Computed values

compound; system; functional; remark; initial-state In 1s binding energy relative to the average for indium in the defect-free film [eV]; initial-state ΔBE(In 1s) vs. the same atom without the defect [eV]
amorphous-phase InGaZnO4; "In atom (bonded to 5 O; to 6 O without the defect; 2.87 Å from the defect) at interstitial H (charge -1; as H on metal; nearest metals Zn at 1.7 Å, In at 1.9 Å, Zn at 2.7 Å, In at 2.9 Å and Ga at 3.3 Å)"; r2SCAN; "not checked against measurements; a learned potential made the glass; usually not the lowest form at this charge; includes a lasting rearrangement of the glass; without the cell's charged background, about 0.2 eV higher per unit of positive charge; with the core hole its sign may differ"; -0.13; -0.13